Calculated properties

| crystal | symmetry | theory | total magnetic moment per atom [μ_B/atom] |
|---|---|---|---|
| Mg₃SiB₄ | P-6m2 | DFT (r2SCAN) | 0.0 |
| defect chalcopyrite Ga₂ZnS₄ | - | DFT (r2SCAN) | 0.0 |